{"formula": "NH2-functionalized reconstructed α-cristobalite SiO2(101) after replacing 3.7 NH2 per square nanometre with F", "case": "1.63 nm² cell", "xc": "r2SCAN+rVV10", "remark": "the surface is metastable, as it has a lower form", "number of broken back bonds in the cell": 0}
{"formula": "pristine Al(110) after an uptake of 4.4 Cl atoms nm⁻²", "case": "recoil ejection of AlCl from the surface, kick along the outward normal to the group fragment of 1 Al and 1 Cl as a whole with ligands that it shared with its neighbours, which has 7 Al-Al, 1 Al-Cl and 1 Cl-Al bonds to the surface and whose Al lies 2.12 Å below the highest atom, 0.90 nm² cell at 0 K, one trajectory after a recoil of 3.208 eV", "xc": "r2SCAN molecular dynamics", "largest displacement in the slab (as the fragment of 1 Al and 1 Cl comes clear) [Å]": 0.17}
{"formula": "SiH3Cl(ads) → SiH2Cl(ads) + H(ads) on C54 TiSi2(111) (Si termination, CH3CH(CH3)O precoverage 4.4 nm⁻²)", "case": "1.36 nm² cell", "xc": "optB88-vdW//rev-vdW-DF2", "remark": "not checked against measurements; the surface itself rearranges; the layer rearranges into a lower form than its reference; an adsorbed state may be short-lived; the layer rearranges into a higher form than its reference, and a lower one may exist; the layer has a lower arrangement that the search missed; the search may have missed a lower arrangement of the layer", "reaction energy (each species adsorbed separately) [eV]": 0.43}
{"formula": "wurtzite GaN", "case": "nearest-neighbor Ca_{Ga}–V_{N} pair, charge 0, atom: Ga with 3 N at 1.92 to 1.96 Å, 1.9 Å from the defect", "xc": "r2SCAN ΔSCF", "remark": "such values missed their lab check, which had only other elements", "core-level Ga 2p binding-energy shift (relative to the perfect crystal) [eV]": 0.20, "initial-state part of the Ga 2p shift (relative to the perfect crystal) [eV]": 0.61, "final-state (screening) part of the Ga 2p shift (relative to the perfect crystal) [eV]": -0.41}